[PBEsol] magnesium zinc oxide (MgZn2O3) [No. 146], Cu at the Zn position (site 2 of 2), 1-in-8 replacement: M_tot per cell = 0.998 μB, highest spin moment of any atom = 0.590 μB
[PBE] ZrSSe, neutral S vacancy defect (site 2 of 3) in a sheet, 24-atom host supercell (remark: doubtful: the moment doesn't fit the electron count, so bands are partly filled on this k-mesh): M_tot per cell = 1.48 μB, highest spin moment of any atom = 0.145 μB
[LDA] SnGe2Si3N8 [No. 6], In at the Si position (site 3 of 3), 11.1% In-doped (remark: doubtful: the moment doesn't fit the electron count, so bands are partly filled on this k-mesh): M_tot per cell = 0.514 μB, highest spin moment of any atom = 0.137 μB
[AM05] nickel oxide (NiO) [No. 166], neutral interstitial Li atom, 28-atom host supercell (remark: doubtful: the moment doesn't fit the electron count, so bands are partly filled on this k-mesh): M_tot per cell = 0.812 μB, highest spin moment of any atom = 1.171 μB
[r2SCAN] Zr3GeO8 [No. 121], Sc at the Zr position (4-fold site), 1-in-6 replacement: M_tot per cell = 0.999 μB, highest spin moment of any atom = 0.113 μB
[PBE] lithium tantalum niobium oxide (Li2TaNbO6) [No. 146], Zr at the Nb position, 1-in-4 replacement: M_tot per cell = 0.999 μB, highest spin moment of any atom = 0.101 μB
[r2SCAN] GaAl4PAs4 [No. 160], Ge at the As position (site 2 of 4), 1-in-16 replacement (remark: doubtful: the moment doesn't fit the electron count, so bands are partly filled on this k-mesh): M_tot per cell = 0.556 μB, highest spin moment of any atom = 0.082 μB
[mBJ] parascandolaite (KMgF3), neutral F vacancy defect, 40-atom host supercell: M_tot per cell = 1 μB, highest spin moment of any atom = 0.033 μB
[HSE03] Ga5As4Sb [Cm], neutral Ga vacancy (site 3 of 5), 30-atom cell (remark: doubtful): M_tot per cell = 0.000 μB, highest spin moment of any atom = 0.000 μB
[PBEsol] zinc-blende BP, neutral antisite B on the P sublattice, 54-atom host supercell (remark: doubtful): M_tot per cell = 0.132 μB, highest spin moment of any atom = 0.011 μB
[optB88-vdW] GaAlN2 [P3m1], Mg substituting for Al (site 2 of 2), 1 in 8 (remark: doubtful: the moment doesn't fit the electron count, so bands are partly filled on this k-mesh): M_tot per cell = 0.646 μB, highest spin moment of any atom = 0.119 μB
[PBE] barium scandium tantalum oxide (Ba2ScTaO6) [No. 123], neutral interstitial H atom, 30-atom host supercell: M_tot per cell = 1 μB, highest spin moment of any atom = 0.333 μB